Simulation summary

At the r²SCAN level, HgCu₂GeSe₂S₂ [Fmm2] shows an incompressibility of 69 GPa.